amorphous phase of In-Ga-Zn-O with 2:3:1 cation stoichiometry, O atom (neighbours Ga at 1.79 Å (which has 4 O), In at 2.11 Å (5 O), In at 2.14 Å (6 O); 3.22 Å from the defect) at an O vacancy with one H 2.5 Å away (charge -1; as H on metal; the missing O was bonded to 2 Ga and 1 Zn; the metals nearest to the vacant site are Ga at 1.4 Å, Zn at 1.6 Å, Ga at 2.9 Å, Ga at 3.4 Å and Zn at 3.4 Å); HSE06 on r2SCAN geometries (remark: such values missed their lab check; a learned potential made the glass; metals trap two of the electrons, and in HSE06 such forms are almost never as stable as charge +1); oxygen-17 quadrupolar coupling C_Q 4.98 MHz; η (EFG) 0.75
SiHI₂–H bond-breaking step SiH₂I₂* → SiHI₂* + H* on Si-terminated NiSi₂(111) with 5.2 CH₂CHCH₂ nm⁻² preadsorbed, 1.15 nm² surface supercell; rev-vdW-DF2 (remark: this method missed its lab check on clean surfaces' barriers; the layer has a lower arrangement that the search missed; the surface itself rearranges; the search may have missed a lower arrangement of the layer; the barrier may be too low, as DFT didn't follow the whole path); transition-state energy referenced to the vapour-phase reactant 0.68 eV
one Rh atom filling a single Ni vacancy 1.4 Å beneath the Al-terminated (100) facet of NiAl; RPBE on rescaled rev-vdW-DF2 geometries (remark: the same calculation in rev-vdW-DF2 missed its lab check on pure metals); energy of the impurity at this site relative to the same kind of site 4.3 Å deep (negative means more stable here) -0.08 eV
a-GeS₂, reaction Ge-S + HBr → Ge-Br + H-S of one molecule with one Ge-S bond, in the activated complex for reaction at Ge in 4-fold S coordination, cleaving a typical 2.27 Å bond to S that links 2 Ge at an angle of 82°; r2SCAN+rVV10 (remark: a learned potential made the glass); interatomic distance from the attacked Ge center to the leaving-group S 2.71 angstrom; Ge–Br_mol distance at the attacked Ge 2.52 angstrom; separation of the migrating hydrogen from the molecule-derived bromine 2.55 angstrom; distance between the leaving S and the transferred H 1.35 angstrom
amorphous gallium-zinc oxide (5:1 Ga:Zn), O atom (bonded to 2 Ga and 1 Zn; 1.75 Å from the defect) at interstitial H (charge -1; as a hydroxyl; nearest metals Ga at 2.3 Å, Ga at 2.6 Å, Ga at 2.7 Å, Zn at 3.0 Å and Ga at 3.2 Å); LAK on r2SCAN geometries (remark: such values missed their lab check; a learned potential made the glass; metals trap two of the electrons; includes a lasting rearrangement of the glass); oxygen-17 quadrupolar coupling C_Q -4.14 MHz
Si(001)-(2×1) slab with the remaining surface sites passivated by hydrogen, band of the Ge-N stretch of NH2 bonded to Ge (mixed with the wag of NH2 bonded to Ge; one mode per cell) at the reacting site after the step NH3(g) → NH2* + H* (at the two atoms of one dimer (bare Ge and bare Ge)), 2.4 nm² supercell; rev-vdW-DF2 (remark: the product may have lower forms); harmonic vibrational frequency 646 cm-1
single W adatom on the Ru_0.75Sb_0.25 top layer of Ru(0001); DFT-PBEsol (remark: the adatom is metastable, as it's lower once it enters or rearranges the surface; the added element's arrangement is assumed); energy change for site exchange with a surface atom -3.147 eV
the reaction Ni(CH2CHCH2)2* + H* → Ni(CH2CHCH2)* + CH3CHCH2* on Ni-terminated δ-Ni2Si(100) (axes b < a < c) precovered with 7.6 H per nm², 1.05 nm² cell; RPBE//rev-vdW-DF2 (remark: the layer rearranges into a higher form than its reference, and a lower one may exist); E_a relative to separately adsorbed reactants 0.80 eV
regular Ga atom (as a self-trapping site) near the interface of amorphous SiO2 on amorphous InGaZnO4, 5.4 Å into the amorphous InGaZnO4 from interface 1, at a site bonded to 4 O, Fermi level at the VBM of amorphous InGaZnO4; DFT-r2SCAN (remark: one site in one model; not checked against measurements); E_f(q = 0) relative to the neutral as-built site 0.00 eV
β-Si₃N₄ (0001) covered by 6.0 F and 6.0 NH per square nanometre, Hf atom (in C11H13Hf; bonded to 11 C, and to F of the surface) of reacted HfCp2Me2 (split into C11H13FHf (with F from the slab, with no bond to the surface) and CH3 (on Si)), adsorbed at an areal density of 0.67/nm²; r2SCAN on r2SCAN+rVV10 geometries (remark: other products may be lower); Hf Bader charge (ground state) 2.24 e; final-state partial charge on Hf from Bader analysis, including the charge of the core hole 2.15 e; adsorbate Bader electron gain in the core-hole state (overstates charge transfer) 0.14
missing aluminum atom near the interface of Al₀.₅Ga₀.₅N coherently grown on GaN(0001), 3.5 Å into the Al₀.₅Ga₀.₅N from interface 2, the N-face (000-1) of GaN against Al₀.₅Ga₀.₅N, site bonded to 4 N; HISS (remark: one site in one model; the defect moves or rebonds away from this site; a broken-symmetry spin state; the same calculation in HSE06 missed its lab check); defect effective U parameter centered on charge state +1 0.96 eV
a-Y₂O₃, one N2 molecule, at one cell's bottleneck, in a ring of 4 Y and 4 O atoms, centred 1.6 Å from the nearest atom of the undisturbed glass, closest contact N to O 2.19 Å; r2SCAN+rVV10 (remark: not checked against measurements; a learned potential made the glass; bonds of the glass change; the gas is partly an ion, which semilocal DFT favours; a lower path may be missing); permeation energy barrier ΔE_perm (top of the easiest pathway through the glass, with the free gas as zero) 3.31 eV; percolation barrier for diffusion through the glass, measured from the deepest site 2.33 eV; ΔE_ZPE for the barrier to permeation 0.07 eV
GaN(10-10), with one F on each top Ga and one H on each top N, surface F atom (bonded to Hf of the adsorbate; accepting an H bond from N; 0.8 Å above the adsorbate-free surface's top heavy atom) beside reacted HfCl4 (turned into Cl4FHf (with F from the slab, on F and Ga)), adsorbed at an areal density of 1.01/nm²; r2SCAN on r2SCAN+rVV10 geometries (remark: other products may be lower); F Bader charge (ground state) -0.73 e; final-state partial charge on F from Bader analysis, including the charge of the core hole 0.01 e
BP in F-43m, #216, phosphorus on the boron sublattice at the B-core 30° Shockley partial dislocation, Burgers vector 1/6⟨112⟩, line along ⟨110⟩, glide plane (111), core structure: glide set, with its core atoms paired along the line, one defect per 12.8 Å of line; DFT-r2SCAN; shortest interatomic distance from P in the bulk crystal (charge state +2) 2.16 angstrom; Lowdin charge of P, bulk defect in charge state +2 0.34 e
polar Pca2₁ phase of Hf₀.₇₅Zr₀.₂₅O₂ with 3.12 cat.% Si, fully relaxed, single Hf₂₃Zr₈SiO₆₄ SQS; DFT-HSE06 (remark: not checked against measurements); calculated bandgap energy (counting any defect levels) 5.82 eV
short-circuited TiN(001)/PbZr₀.₅Ti₀.₅O₃(001)/TiN(001) heterostructure with PbZr₀.₅Ti₀.₅O₃ in the tetragonal P4mm phase, 17 cation planes thick, ending in PbO, ordered alloy, rock-salt TiN strained to fit the film, abrupt single-domain model; TASK on r2SCAN+rVV10 geometries (remark: the same calculation in r2SCAN+rVV10 missed its lab check; the electrode is strained by up to 5.5%; sensitive to spin; a band edge is near the Fermi level in r2SCAN+rVV10, so carriers may spill into the film; electrons in the film probably pin an interface's barrier; includes any change in the interface's bonding); ΔΦ_B for electrons (P away from electrode − P toward electrode) -0.80 eV
initially bare rutile TiO2(110), after replacing 7.8 O per nm² by S, 1.15 nm² cell; r2SCAN+rVV10 (remark: sensitive to the slab's thickness); no. of broken back bonds (whole cell) 0
1T-HfS₂, Pb substitutional on Hf; r2SCAN+rVV10 (remark: a lower state may be missing); unpaired electron count at charge 0 0.0
amorphous phase of In-Ga-Zn-O with 2:1:3 cation stoichiometry, O atom (bonded to 3 In and 1 Zn at 2.17 to 2.27 Å), pristine, quenched model 4; LAK on r2SCAN geometries (remark: such values missed their lab check; a learned potential made the glass); oxygen-17 quadrupolar coupling C_Q -1.86 MHz
amorphous In-Zn oxide (In:Zn = 1:2), O atom (bonded to 4 Zn; 3.14 Å from the defect) at an O vacancy (charge 0; the missing O was bonded to 1 In and 2 Zn; nearest metals Zn at 1.6 Å, Zn at 1.6 Å, In at 1.9 Å, Zn at 3.3 Å and Zn at 3.4 Å); DFT-r2SCAN (remark: such values missed their lab check; a learned potential made the glass); oxygen-17 quadrupolar coupling C_Q 2.39 MHz; η (EFG) 0.40
low-density non-crystalline InGaZnO₄ (mass density 5.24 g/cm³), Ga atom (bonded to 4 O; 2.84 Å from the defect) at an O vacancy holding one H (charge -1; as H on metal; the missing O was bonded to 1 In, 1 Ga and 1 Zn; nearest metals Ga at 1.5 Å, Zn at 1.7 Å, In at 2.3 Å, Zn at 3.0 Å and Zn at 3.3 Å); HSE06 on r2SCAN geometries (remark: such values missed their lab check; a learned potential made the glass; it may ionize in a larger cell; metals trap two of the electrons, and in HSE06 such forms are almost never as stable as charge +1; the sign means little, as η is near 1); C_Q (e²qQ/h) of ⁷¹Ga 19.5 MHz
α-Al₂O₃, C substitutional on Al paired with a Zn substitutional on Al, most stable configuration of each charge state; DD-r2SCAN (remark: not checked against measurements); defect relaxation volume for q = 0 6.0 Å3; dE_f/dε for biaxial strain in the (001) plane, tension positive, q = 0 -68 meV/%; dE_f/dε for uniaxial stress ∥ [100] (ε > 0 in tension, q = 0, min. over orientations) -41 meV/%; dE_f/dε for uniaxial stress ∥ [100] (ε > 0 in tension, q = 0, max. over orientations) -11 meV/%
CH₂ on MeCp-covered Rh(111) (MeCp coverage 1.9 nm⁻²), 1.57 nm² surface supercell; rev-vdW-DF2 (remark: this method missed its lab check on clean surfaces); formation energy referenced to gas-phase CH₄ and H₂ 0.76 eV
reaction Ti(CH₂)Cl₃* → TiCl₃* + CH₂* on Si/Ti-terminated C54-TiSi₂(131) (axes a < b < c); RPBE//rev-vdW-DF2; forward activation barrier from the adsorbed reactant 0.26 eV
one Br atom on free-standing graphene with a divacancy whose 4 rim atoms each carry one H; HSE06-D3(BJ) on r2SCAN+rVV10 geometries (remark: barely checked against measurements); binding energy at the most stable site (relative to the free atom, positive if bound) 0.90 eV; deepest-site energy referenced to half the gas-phase Br₂ energy, negative if favorable 0.25 eV; lowest-energy-site energy relative to adsorption on the pristine layer -0.32 eV
amorphous indium-zinc oxide (2:1 In:Zn), Zn atom (bonded to 4 O; 2.43 Å from the defect) at an O vacancy holding two H (charge +2; as one H on metal and a hydroxyl; the missing O was bonded to 4 In; nearest metals In at 2.1 Å, In at 2.3 Å, In at 2.3 Å, In at 2.7 Å and Zn at 3.7 Å); DFT-r2SCAN (remark: not checked against measurements; a learned potential made the glass; without the cell's charged background, about 0.2 eV higher per unit of positive charge; with the core hole its sign may differ); initial-state Zn 1s core-level binding energy shift relative to the Zn average in the defect-free film 0.05 eV; change in the atom's initial-state Zn 1s binding energy on introducing the defect -0.12 eV
wurtzite GaN with Be on 16.7% of the cation sites and Ge on 16.7% of the cation sites, stress-free, one quasi-random Ga32Be8Ge8N48 cell; HSE06 on r2SCAN+rVV10 geometries (remark: this method missed its lab check); calculated bandgap energy (counting any defect levels) 3.04 eV
free-standing (-101) slab of monoclinic (P21/c) HfO₂ with 8 cation layers, surface loading of 3 NH₃ for every 35 Å² of each face; r2SCAN+rVV10 (remark: not checked against measurements); interlayer separation Δz between cation planes 1 and 2 (plane 1 at the surface, two-face average) 1.889 angstrom; interlayer separation Δz between cation planes 2 and 3 (plane 1 at the surface, two-face average) 2.020 angstrom; interlayer separation Δz between cation planes 3 and 4 (plane 1 at the surface, two-face average) 1.982 angstrom; interlayer separation Δz between cation planes 4 and 5 (plane 1 at the surface, two-face average) 1.974 angstrom
a free-standing (0001) film of 6 cation layers cut from wurtzite (P63mc) AlN, 2×2 cell, with 4 × (OH⁻ added on the positive face and H⁺ added on the negative face) per 33 Å² cell; PBEsol on r2SCAN+rVV10 geometries (remark: not checked against measurements; unsure, as the film's gap is nearly or fully closed in r2SCAN+rVV10; includes the effect of the field from its faces' net charge; the bare film is only metastable); total-energy change per pair of compensating surface charges, relative to the bare film, with H₂O consumed (negative if favored) -4.043 eV
fluorinated monoclinic ZrO₂(-111) surface at a F coverage of 18.0 nm⁻², reaction Zr* + PEt3(g) → Zr(PEt3)* at a top Zr atom (originally bonded to 6 F; already out on the surface, 6.4 Å from its lattice site), for a reconstructed variant of the surface, lateral cell area 1.33 nm²; RPBE//r2SCAN+rVV10 (remark: not checked against measurements; a state may be metastable; the surface has many rebuilt forms, and lower ones may exist; the surface is metastable, as it has a lower form); ligand uptake energy (negative = exothermic) -0.25 eV
amorphous indium-gallium oxide (2:1 In:Ga), Ga atom (bonded to 5 O at 1.90 to 2.10 Å), pristine, quenched model 5; r2SCAN with semicore states (remark: such values missed their lab check; a learned potential made the glass); C_Q (e²qQ/h) of ⁷¹Ga 11.1 MHz
a-SiO₂ (4.1 OH/nm²), etch step (*O)3SiF + HBr(g) → (*O)2SiBrF + *OH (HBr breaking the Si-O back bond), at the Si atom initially bonded to one F (1.58 Å) and three O (1.60, 1.61, 1.63 Å), 1.63 Å bond cleaved, 1.45 nm² surface cell; transition-state theory on HSE06-D3(BJ)//r2SCAN+rVV10 with a CCSD(T) cluster correction (remark: r2SCAN+rVV10 missed its lab check on barriers; one patch of a glass that a learned potential made; one site of one small amorphous model; the reference surface relaxed to a lower form; the surface is metastable, as it has a lower form); log10 reaction rate (s⁻¹ per free site, from gas, 1 Torr, 25 °C) -19.3; log10 reaction rate (s⁻¹ per free site, from gas, 1 Torr, 250 °C) -10.0; log10 reaction rate (s⁻¹ per free site, from gas, 1 Torr, 600 °C) -4.9; log₁₀[k(25 °C)/s⁻¹] for reaction from the adsorbed complex -14.7; log₁₀[k(250 °C)/s⁻¹] for reaction from the adsorbed complex -3.4; log₁₀[k(600 °C)/s⁻¹] for reaction from the adsorbed complex 2.5